Simulation summary

boron monosulfide [P3̄m1, #164] by HSE06+D3 => unit cell dimension a 3.027 Å, cell length c 7.035 Å, volumetric mass density 2.550 g cm⁻³, mean NN distance 1.817 Å
Zn₄S₂SeTe [P3m1, #156] by PBEsol => mean atomic volume 22.0 Å³/atom
TiPt₂Se₃Te₃ [P31m, #157] by r2SCAN-L (remark: doubtful: it includes the strain energy of another functional's geometry) => E_form -0.54 eV atom⁻¹
PbSnHgSe3 [P21/m] by HSE06 => computed lowest direct bandgap 1.170 eV